* Ag5Al (P4/mmm), at 6 GPa: hybrid DFT (HSE06) (remark: without LO-TO splitting) top optical phonon 260 cm⁻¹
* SrZn2GaSi (I4mm): OFR2 density of states within about 0.2 eV of the Fermi level 0.246 states/eV per atom
* CoNi3Ag2 (P2/m): MACE-MPA-0 (machine-learned potential) shear modulus (Hill average) 50.26 GPa, Young's modulus (Hill average) 133.9 GPa, Poisson's ratio (Hill average) 0.332, longitudinal speed of sound in a polycrystal 4.627 km/s, transverse speed of sound in a polycrystal 2.321 km/s, elastic Debye temperature 326.5 K
* CsK2TlCl4 (P2/m): hybrid DFT (HSE06) energy of formation -1.80 eV per atom